Crystal & Space group & Functional & Result \\
\hline
Mg6TiO8 & Fm-3m & DD-RSH-CAM+SOC & computed direct band gap 7.874 eV \\
Rb2ZnCl4 & I4/mmm & HSE & wavenumber of the lowest-lying optical phonon at the Brillouin zone centre (negative if imaginary) 42.19 1/cm \\
ScInS3 & R3c & GGA-PBEsol & atomic volume 21.3 Å³/atom \\
Tl3Ga3S3Te2Se & P31m & SevenNet-0+D3(BJ) (machine-learned potential) & elastic constant C44 4.11 GPa; Poisson's ratio νH in the Hill approximation 0.391 \\